Task: estimate the mBEEF result for Nb4Mo (space group I4/m).
Answer: density of states within about 0.2 eV of the Fermi level 1.141 states/eV per atom

Q: What does mBEEF give for La4Pd2Ag5 (space group P2/m)?
A: The density of states within about 0.4 eV of the Fermi level is 0.663 states/eV per atom.